First-principles data

* N_O defect in melt-quenched amorphous InGaZnO4 (quench rate: 3 K/ps), charge +1, as N bonded to an O, with O bonded to Zn at 1.99 Å, In at 2.30 Å, and N bonded to Ga at 1.96 Å, Zn at 1.97 Å, In at 2.19 Å: r²SCAN (remark: a learned potential made the glass) O–N distance 1.500 Å, ω_max of the defect (harmonic, host fixed) 801 cm-1, Bader charge of that O -0.88 e, Bader charge of that N -0.88 e